When Li on Ga's site next to interstitial Be in wurtzite GaN (P63mc) (charge +1, spin 1/2, about Cs symmetry, nucleus: Li with 4 N at 1.91 to 1.98 Å, 1 Be at 1.93 Å and 3 Ga at 2.28 to 2.40 Å, part of the defect, 1.93 Å from the atom with the most spin) is calculated with r2SCAN on HSE06 geometries, the contact hyperfine coupling to the lithium-7 nucleus is 14.3 MHz, the anisotropic ⁷Li hyperfine constant b (A∥ = a + 2b) is 3.76 MHz, the ⁷Li quadrupole coupling constant (QCC) is -0.12 MHz and the Voronoi spin population of the atom is 0.027 electrons.